Calculations on Nb<sub>11</sub>W in Immm, no. 71 with r2SCAN yield a PDOS(E<sub>F</sub>) of niobium 4d orbitals per eV per atom of Nb of 1.09 and a PDOS(E<sub>F</sub>) of tungsten 5d orbitals per eV per atom of W of 0.75.
With r2SCAN, we obtain for Ba<sub>2</sub>In<sub>5</sub>Sn<sub>3</sub> in Ibam, no. 72 a PDOS(E<sub>F</sub>) of barium 5d orbitals per eV per atom of Ba of 0.32, a PDOS(E<sub>F</sub>) of indium 5s orbitals per eV per atom of In of 0.083, a PDOS(E<sub>F</sub>) of indium 5p orbitals per eV per atom of In of 0.26, a PDOS(E<sub>F</sub>) of tin 5s orbitals per eV per atom of Sn of 0.061 and a PDOS(E<sub>F</sub>) of tin 5p orbitals per eV per atom of Sn of 0.26.
Calculations on ZrVGa<sub>2</sub> in Pnma, no. 62 with r2SCAN yield a PDOS(E<sub>F</sub>) of zirconium 4d orbitals per eV per atom of Zr of 0.75, a PDOS(E<sub>F</sub>) of vanadium 3d orbitals per eV per atom of V of 1.02, a PDOS(E<sub>F</sub>) of gallium 4s orbitals per eV per atom of Ga of 0.015 and a PDOS(E<sub>F</sub>) of gallium 4p orbitals per eV per atom of Ga of 0.15.
With r2SCAN, we obtain for Zr<sub>10</sub>Si<sub>3</sub>Sb<sub>3</sub> in P-62m, no. 189 a PDOS(E<sub>F</sub>) of zirconium 4d orbitals per eV per atom of Zr of 0.77, a PDOS(E<sub>F</sub>) of silicon 3p orbitals per eV per atom of Si of 0.080, a PDOS(E<sub>F</sub>) of antimony 5s orbitals per eV per atom of Sb of 0.012 and a PDOS(E<sub>F</sub>) of antimony 5p orbitals per eV per atom of Sb of 0.060.